## ordered ZnTe0.8Se0.2 (space group P3m1, #156)
r2SCAN + spin-orbit coupling results
remark: The undoped crystal's own electrons and holes change the coefficient by 10 μV/K or more up to 10¹⁸ per cm³ at 900 K, and the second set's often at heavier doping and lower temperature too. Those values hang on the gap, and on giving electrons and holes the same relaxation time. r2SCAN usually makes a gap too narrow. HSE06 gives these bands a gap of 1.22 eV
Sc (undoped, 600 K): -674 uV/K
Sc (undoped, 900 K): -360 uV/K

## ordered Hg0.2Cd0.8Te (space group R3m, #160)
HSE06 + spin-orbit coupling results
Sc (undoped, 600 K): -575 uV/K
Sc (undoped, 900 K): -370 uV/K

## Sb2TeSe2 (space group R-3m, #166)
r2SCAN + spin-orbit coupling results
remark: The undoped crystal's own electrons and holes change the coefficient by 10 μV/K or more up to 10¹⁹ per cm³ at 600 K and up to 10²⁰ at 900 K, and the second set's often at heavier doping and lower temperature too. Those values, of which some even have their sign reversed, hang on the gap, and on giving electrons and holes the same relaxation time. r2SCAN usually makes a gap too narrow. HSE06 gives these bands a gap of 0.50 eV
thermopower S (undoped, a direction, 300 K): -226 uV/K
thermopower S (undoped, a direction, 600 K): -100 uV/K
thermopower S (undoped, a direction, 900 K): -61 uV/K
Sc (undoped, 300 K): 200 uV/K
Sc (undoped, 600 K): 166 uV/K
Sc (undoped, 900 K): 116 uV/K

## CdZn4Te5 (space group P3m1)
r2SCAN + spin-orbit coupling results
thermopower S (undoped, a direction, 600 K): -480 uV/K
thermopower S (undoped, a direction, 900 K): -383 uV/K
Sc (undoped, 900 K): -726 uV/K

## Sb2SiTe4 (space group R-3m, #166)
HSE06 + spin-orbit coupling results
S (undoped, 600 K): 56 uV/K

## Ti3O3N2 (space group Cm)
r2SCAN + spin-orbit coupling results
S (undoped, 900 K): -554 uV/K

## LaInOSe2 (space group P4/nmm)
HSE06 + spin-orbit coupling results
Sc (undoped, 900 K): -27 uV/K

## ordered Bi2Te1.5Se1.5 (space group R3m, #160)
r2SCAN + spin-orbit coupling results
remark: The undoped crystal's own electrons and holes change the coefficient by 10 μV/K or more up to 10¹⁹ per cm³ at 300 K, up to 10²⁰ at 600 K and up to 10²⁰ at 900 K, and the second set's often at heavier doping and lower temperature too. Those values hang on the gap, and on giving electrons and holes the same relaxation time. r2SCAN usually makes a gap too narrow. HSE06 gives these bands a gap of 0.17 eV
S (undoped, 300 K): 62 uV/K
S (undoped, 600 K): 29 uV/K
S (undoped, 900 K): -2 uV/K